Computed values

potassium lanthanum lutetium telluride (K2LaLuTe4) (C2/m) by DFT (PBEsol) → lowest optical phonon at the zone centre (negative if imaginary) 53.18 cm⁻¹